Computed values

Formula, Symmetry, Functional, Result
Ce2HS2F, "P-6m2, hexagonal", r²SCAN, electron density-of-states effective mass 1.4 m₀; effective density of states in the conduction band at 300 K 4e+19 cm^-3; energy of the next same-spin conduction band above the lowest conduction band 0.09 eV; spin splitting between the conduction band edges 0.21 eV; effective mass (holes) 26 m₀; density of states effective mass of holes 15 m₀
Ca2Sc2Ge2O, I4/mmm, r²SCAN, formation energy -1.62 eV atom⁻¹
monazite-type CaSO4, P21/c, r²SCAN, principal component of the electric field gradient at the calcium site 1.70 ×10²¹ V/m²; (Vxx − Vyy)/Vzz at the Ca site 0.49; Ca quadrupolar coupling magnitude 1.68 MHz; highest zero-field quadrupole resonance frequency of the Ca nuclei 0.351 MHz; principal component of the electric field gradient at the sulfur site -0.45 ×10²¹ V/m²; (Vxx − Vyy)/Vzz at the S site 0.32
K2CuBr5, "I4mm, tetragonal", r²SCAN+rVV10, Cu quadrupolar coupling magnitude 69.1 MHz; highest zero-field quadrupole resonance frequency of the Cu nuclei 34.6 MHz
Zr2Zn16Ga, R3m, r²SCAN, plasma frequency ωp 3.85 eV; r.m.s. Fermi speed 6.12 ×10⁵ m/s; resistivity–mean free path product (ρλ) 21.2 ×10⁻¹⁶ Ω m²; smallest intraband plasma frequency 3.73 eV; maximum plasma energy ħω_p 4.09 eV; ρλ product along the best axis 19.7 ×10⁻¹⁶ Ω m²
ZrTi6Mo2, "P-3m1, trigonal", r²SCAN, spectral width of the hyperbolic regime 0.00 eV; average imaginary part of the interband relative permittivity (800–2500 nm) 61
Cs3SrAg2(SCN)7, I-42m, r²SCAN, electron density-of-states effective mass 3.3 m₀; effective density of states in the conduction band at 300 K 1.5e+20 cm^-3; energy of the next conduction band above the lowest one 0.04 eV; effective mass (holes) 6.4 m₀; density of states effective mass of holes 9.0 m₀; valence-band effective DOS at 300 K 6.7e+20 cm^-3
MgMnMo2N4, P2/c, r²SCAN, C46 -4.4 GPa
Hf2Rh3Pd3, "Pmmm, orthorhombic", r²SCAN, calculated energy band gap 0.00 eV
Cs2PdBr2F4, "I4/mmm, tetragonal", r²SCAN+rVV10, me* (∥ ab) 3.7 m₀; electron effective mass along the c axis 0.091 m₀
RbHgNpTe3, "Cmcm, orthorhombic", r²SCAN+rVV10, absolute local spin moment on Np including SOC 3.73 Bohr magnetons; net μ_spin (SOC) 3.88 μB per formula unit
Ag5Zn2Ga12, "C2/m, monoclinic", r²SCAN, worst-axis resistivity scaling figure of merit ρ0 × λ 23.4 ×10⁻¹⁶ Ω m²
Ba2RhPtGa6, "R-3m, rhombohedral", r²SCAN, total DOS at the Fermi energy calculated with SOC 0.38 per eV per atom
Tl2ReI2Cl4, C2/m, r²SCAN+rVV10, Cl quadrupolar coupling magnitude 26.1 MHz; highest zero-field quadrupole resonance frequency of the Cl nuclei 13.0 MHz
Sr2Ag3Zn4Ga, "P-4m2, tetragonal", r²SCAN, volume per atom 21.4 Å3/atom
BiNiV2O8, "P-3m1, trigonal", r²SCAN+U, C11 165 GPa; C12 90.5 GPa; C13 62.2 GPa; C33 153 GPa; C44 24.5 GPa; C14 0.6 GPa